| Compound | Space group | Case | Theory | Density of states within about 0.4 eV of the Fermi energy [states/eV per atom] |
|---|---|---|---|---|
| ZrTi3Fe4 | P4/mmm | neutral Fe vacancy, 32-atom cell | r2SCAN-L | 0.419 |